Computed values

Bi1 Ca1 N1 Sr2 (P4/mmm) was studied in r²SCAN+rVV10, where its n(Bi 6s) per atom summed over filled states equals 1.8, its occupied Bi 6s band center relative to the valence band maximum equals -10.35 eV, its n(Bi 6p) per atom summed over filled states equals 4.9, its occupied Bi 6p band center relative to the valence band maximum equals -1.85 eV, its n(N 2p) per atom summed over filled states equals 4.9 and its occupied N 2p band center relative to the valence band maximum equals -1.39 eV.
PbC4O4 (I41/amd) was studied in DFT (r2SCAN), where its ratio of bulk to shear moduli (K/G) equals 4.78, its longitudinal wave velocity equals 4.37 km/s, its v$_t$ equals 1.77 km/s, its average acoustic velocity equals 2.00 km/s, its θ$_D$ equals 239 K and its theoretical minimum κ$_L$ equals 0.71 W/m·K.
Within hybrid DFT (HSE06), K2 Os1 P2 Ru1 (P$\bar{4}$m2) is found to have a computed E$_g$ (with SOC) of 0.00 eV.
Pt1 Si1 Ti1 (F$\bar{4}$3m) was studied in DFT (r2SCAN), where its computed minimum vertical band gap in the presence of SOC equals 1.93 eV.